Compound	Symmetry	Case	Theory	Remark	Work function Φ [eV]
V2CAs2	R-3m, No. 166	atomically thin sheet, 1 layer	r2SCAN+rVV10	-	5.24
Ti2Te2P	R-3m, No. 166	atomically thin sheet, 2 layers	r2SCAN+rVV10	-	5.07
intermetallic Ti2Nb3Ru5 (1 0 0) surface	C2/m, No. 12	12.9 Å film	DFT-PBEsol	-	4.13
intermetallic Ca2Pd2In3	-	thin film exposing the (110) face, about 8 Å thick (on the ordered crystal's own axes), with Ba for the outermost Ca	BEEF-vdW	-	2.62
Hf2TaS3Se3	R3, No. 146	atomically thin sheet, 1 layer	r2SCAN+D3(BJ)	doubtful	5.01
intermetallic ZnSn4 (0 1 0) surface	Ccce, No. 68	11.8 Å film	DFT-r2SCAN	-	3.90
intermetallic Ta2NbW3 (0 1 0) surface	Cmmm, No. 65	20.4 Å film	HSE12	-	4.96
Sc3Ru3Ge2Si	P-62m	(10-10) surface, 17.9 Å film	WC	-	3.70
Ca2Fe2Ge2N	C2/m	(010) surface, 3.9 Å film	DFT-r2SCAN	-	3.77
TiIrO4	-	(110) film, about 9 Å thick ({100} on the underlying tetragonal axes), with S for the outermost O	DFT-r2SCAN	-	6.28
Ti5C4O (0 0 1) surface	Immm, No. 71	15.2 Å film	DFT-HSE06	-	3.48
intermetallic Sc4FeCo3 (1 0 0) surface	I4/mmm, No. 139	4.3 Å film	HISS	doubtful	3.24
intermetallic Co4Cu (10-11) surface	R-3m, No. 166	8.5 Å film	MS-B86bl	-	4.39
intermetallic Ca3RhCu (1 0 0) surface	Pmmn, No. 59	12.6 Å film	DFT-HSE06	-	3.01
intermetallic Hf2TaRu (1 1 0) surface	P4/mmm, No. 123	6.8 Å film	DFT-HSE06	-	4.23
intermetallic PtPd2Au (11-20) surface	R-3m, No. 166	11.1 Å film	DFT-r2SCAN	-	4.94
TiRuIrAl	-	(110) film, about 11 Å thick, with In for the outermost Al	HISS	doubtful: this k-mesh is coarse for a metal	4.42
Ru5Ni3	P-6m2	(11-20) surface, 4.0 Å film	GAM	-	4.27
Ti5Ru4Pd	P4/mmm	(101) surface, 9.0 Å film	rev-vdW-DF2	-	4.10
niobium molybdenum selenide (NbMoSe4)	-	neutral molybdenum vacancy (V_Mo) in a sheet, 36-atom cell	DFT-r2SCAN	-	5.61
intermetallic MgScHfFe (1 1 0) surface	P4mm, No. 99	4.3 Å film	DFT-r2SCAN	-	3.65
intermetallic Nb2Cu	-	thin film exposing the (001) face, about 9 Å thick	HISS	-	3.43
palladium phosphide (Pd4P)	I41/a, No. 88	(0 0 1) face, 5.6 Å film	DFT-PBEsol	-	4.77
PtPdCu2	Fm-3m	(110) surface, 8.4 Å film	DFT-HSE06	-	5.24